Calculated properties

r2SCAN molecular dynamics predicts that a struck Te lattice atom in Sb2Te3 (tetradymite, CN = 6 (Sb), 140-atom cell, T = 0 K, r2SCAN+rVV10 cell parameters, knock-on direction ≈3° off [10-10] and 36° off the line to a bonded neighbour, straight path missing the Sb atom 2.6 Å ahead by 1.9 Å, E_PKA = 10.9 eV, single trajectory) has a t(E_pot,max) of 185.7 fs, a PKA displacement magnitude Δr at maximum E_pot of 2.61 Å, a closest approach between any two antimony atoms in the cell of 3.56 Å, a minimum Sb–Te distance reached in the cell of 2.33 Å and a closest approach between any two tellurium atoms in the cell of 2.72 Å.